Computed values

According to r²SCAN, BaSr<sub>2</sub>Mg<sub>2</sub>As<sub>4</sub> in C2/m, No. 12 has an E<sub>f</sub> of -1.17 eV per atom.

According to DFT-LDA, ScTaO4 in P2/m (remark: doubtful: it includes the strain energy of another functional's geometry) has an E<sub>f</sub> of -3.34 eV per atom.